Q: What does optB86b-vdW give for Li₃Lu₃Se₅S (Cm, no. 8) (remark: doubtful: it includes the strain energy of another functional's geometry)?
A: The formation energy referenced to the R3̄m phases of LiLuS₂ and LiLuSe₂ is 3.592 meV per atom.